{"compound": "Sc6BC", "space_group": "P2/m", "system": "1 + 1 superlattice", "method": "PET-OMat-S (machine-learned potential)", "formation energy [eV per atom]": -0.1}
{"compound": "Cu2AlFeS4", "space_group": "I-4", "method": "PBEsol", "net magnetic moment [μB per atom]": 0.5}